Simulation summary

a (1 1 1)-oriented tetragonal Be2 Fe2 Ru1 Si3 surface [P4/mmm, tetragonal] (spin polarisation off) was studied in r2SCAN, where its workfunction equals 4.69 eV.
Within r2SCAN, a (10-11)-oriented hexagonal Ti2 Zr1 surface [P6/mmm, hexagonal] is found to have a workfunction of 3.75 eV.